1. HfO₂-covered GaN(0001), Ga atom (bonded to 1 H at 1.56 Å and 3 N at 1.97 to 1.99 Å; 0.8 Å into the GaN from the interface at the Ga face (0001) of GaN) in a stack: r2SCAN ΔSCF on HSE06 geometries (remark: atoms' shifts narrowly missed their lab check; one small model of the interface) Ga 2p binding energy shift relative to the average inside the GaN layer -0.18 eV
2. amorphous InGaZnO4 of low density (5.53 g/cm³), metal with a share of the trapped electrons at interstitial H (charge -1; with two electrons trapped on metals): r2SCAN ΔSCF (remark: not checked against measurements; a learned potential made the glass; without the cell's charged background, about 0.2 eV higher per unit of positive charge; some sites may ionize in a larger cell; most sites include a lasting rearrangement of the glass; most sites are probably less stable than at charge +1) site-averaged Ga 2p CLS (7 Ga sites, site BE minus mean Ga BE in the defect-free film) -0.28 eV, minimum Ga 2p core-level shift (CLS) across 7 Ga sites, referenced to the mean Ga binding energy in the defect-free film -0.74 eV, Ga 2p core-level binding energy shift relative to the Ga average in the defect-free film (maximum over 7 sites where the atom is Ga) 0.31 eV
3. non-crystalline In–Ga–Zn oxide with [In]:[Ga]:[Zn] = 1:2:1, Ga atom (with a share of the trapped electrons; neighbours O at 2.02, 2.06 and 2.12 Å; nearest metal Ga at 2.85 Å; 3.99 Å from the defect) at interstitial H (charge -1; as a hydroxyl; nearest metals Zn at 2.4 Å, Ga at 2.5 Å, Zn at 2.6 Å, Ga at 2.7 Å and Zn at 2.7 Å): LAK ΔSCF on r2SCAN geometries (remark: not checked against measurements; a learned potential made the glass; it may ionize in a larger cell; metals trap two of the electrons, and in HSE06 such forms are almost never as stable as charge +1; without the cell's charged background, about 0.2 eV higher per unit of positive charge) XPS chemical shift ΔEb of the Ga 2p level relative to its mean in the defect-free film -1.00 eV
4. monoclinic Ga₂O₃, interstitial nitrogen, charge -1, on the O site with 3 Ga at 1.84 to 1.94 Å, atom: Ga with 5 O at 1.95 to 2.10 Å and 1 N at 1.99 Å, 2.0 Å from the defect: HSE06 ΔSCF on r2SCAN geometries (remark: such values missed their lab check, which had only other elements) Ga 2p XPS chemical shift vs. the equivalent site in the defect-free crystal -0.50 eV, Ga 2p BE shift referenced to the mean over Ga sites in the pristine host -0.54 eV
5. polar-oriented GaN with SiO₂ overlayers, Ga atom (bonded to 1 H at 1.53 Å and 3 N at 1.96 to 1.99 Å; 0.7 Å into the GaN from the interface at the Ga face (0001) of GaN) in a stack: PBEsol ΔSCF on HSE06 geometries (remark: atoms' shifts narrowly missed their lab check; one small model of the interface) Ga 2p binding energy shift relative to the average inside the GaN layer -0.42 eV, initial-state shift ΔEB of the Ga 2p level relative to its mean in the interior of the GaN -0.46 eV, final-state (relaxation) component of the Ga 2p chemical shift referenced to the mean peak position inside the GaN 0.04 eV
6. non-crystalline In–Ga–Zn oxide with [In]:[Ga]:[Zn] = 2:1:1, Ga atom (neighbours O at 1.84, 1.86, 1.90, 2.06 and 2.23 Å; nearest metal Ga at 2.86 Å), melt-quench model no. 1, without defects: r2SCAN ΔSCF (remark: not checked against measurements; a learned potential made the glass) XPS chemical shift ΔEb of the Ga 2p level relative to its mean in the defect-free film 0.33 eV
7. amorphous In-Ga-Zn oxide (In:Ga:Zn = 1:3:6), nearest metal to an H on metal at an O vacancy holding two H (charge +2): r2SCAN ΔSCF (remark: not checked against measurements; a learned potential made the glass; without the cell's charged background, about 0.2 eV higher per unit of positive charge; some sites aren't minima in HSE06; some sites include a lasting rearrangement of the glass) site-averaged Ga 2p CLS (4 Ga sites, site BE minus mean Ga BE in the defect-free film) 0.40 eV, minimum Ga 2p core-level shift (CLS) across 4 Ga sites, referenced to the mean Ga binding energy in the defect-free film 0.13 eV, Ga 2p core-level binding energy shift relative to the Ga average in the defect-free film (maximum over 4 sites where the atom is Ga) 0.67 eV
8. non-crystalline In–Ga–Zn oxide with [In]:[Ga]:[Zn] = 1:3:2, metal atom (of those within 4 Å) whose 1s level changes most at interstitial H (charge +1): LAK ΔSCF on r2SCAN geometries (remark: not checked against measurements; a learned potential made the glass; without the cell's charged background, about 0.2 eV higher per unit of positive charge) site-averaged Ga 2p CLS (8 Ga sites, site BE minus mean Ga BE in the defect-free film) 0.37 eV, minimum Ga 2p core-level shift (CLS) across 8 Ga sites, referenced to the mean Ga binding energy in the defect-free film 0.01 eV, Ga 2p core-level binding energy shift relative to the Ga average in the defect-free film (maximum over 8 sites where the atom is Ga) 0.73 eV, site-averaged Zn 2p CLS (10 Zn sites, site BE minus mean Zn BE in the defect-free film) 0.40 eV, minimum Zn 2p core-level shift (CLS) across 10 Zn sites, referenced to the mean Zn binding energy in the defect-free film -0.13 eV, Zn 2p core-level binding energy shift relative to the Zn average in the defect-free film (maximum over 10 sites where the atom is Zn) 0.84 eV
9. non-crystalline In–Ga–Zn oxide with [In]:[Ga]:[Zn] = 2:1:2, Ga atom (neighbours O at 1.86, 1.89 and 1.90 Å; H at 1.60 Å; nearest metal Ga at 2.99 Å; 1.6 Å from the defect) at interstitial H (charge -1; as H on metal; nearest metals Ga at 1.6 Å, Ga at 2.1 Å, Zn at 2.9 Å, Ga at 3.2 Å and Ga at 3.2 Å): HSE06 ΔSCF on r2SCAN geometries (remark: not checked against measurements; a learned potential made the glass; usually not the lowest form at this charge; without the cell's charged background, about 0.2 eV higher per unit of positive charge) XPS chemical shift ΔEb of the Ga 2p level relative to its mean in the defect-free film -0.05 eV
10. amorphous oxide of Ga and Zn in the atomic ratio 1:1, Ga atom (with a share of the trapped electrons; neighbours O at 1.86, 1.87 and 1.88 Å; nearest metal Ga at 2.51 Å; 1.59 Å from the defect) at an O vacancy (charge 0; the missing O was bonded to 2 Ga and 2 Zn; nearest metals Ga at 1.4 Å, Ga at 1.6 Å, Zn at 2.3 Å, Zn at 2.8 Å and Zn at 2.9 Å): LAK ΔSCF on r2SCAN geometries (remark: not checked against measurements; a learned potential made the glass) XPS chemical shift ΔEb of the Ga 2p level relative to its mean in the defect-free film -0.48 eV
11. amorphous oxide of In and Ga in the atomic ratio 1:5, Ga atom (neighbours O at 1.91, 1.93, 2.00 and 2.10 Å; H at 1.57 Å; nearest metal Ga at 3.09 Å; 1.57 Å from the defect) at an O vacancy holding one H (charge -1; as H on metal; the missing O was bonded to 1 In and 2 Ga; nearest metals Ga at 1.9 Å, In at 2.0 Å, Ga at 2.4 Å, Ga at 3.4 Å and Ga at 3.6 Å): HSE06 ΔSCF on r2SCAN geometries (remark: not checked against measurements; a learned potential made the glass; metals trap two of the electrons, and in HSE06 such forms are almost never as stable as charge +1; without the cell's charged background, about 0.2 eV higher per unit of positive charge) XPS chemical shift ΔEb of the Ga 2p level relative to its mean in the defect-free film -0.18 eV
12. amorphous In-Ga-Zn oxide (In:Ga:Zn = 1:4:1), Ga atom (neighbours O at 1.93, 1.97, 1.98, 2.02 and 2.34 Å; H at 1.62 Å; nearest metal Ga at 2.83 Å; 1.62 Å from the defect) at interstitial H (charge -1; as H on metal; nearest metals Ga at 1.6 Å, Ga at 2.2 Å, Ga at 3.2 Å, Ga at 3.3 Å and In at 3.4 Å): r2SCAN ΔSCF (remark: not checked against measurements; a learned potential made the glass; usually not the lowest form at this charge; includes a lasting rearrangement of the glass; without the cell's charged background, about 0.2 eV higher per unit of positive charge) XPS chemical shift ΔEb of the Ga 2p level relative to its mean in the defect-free film -0.69 eV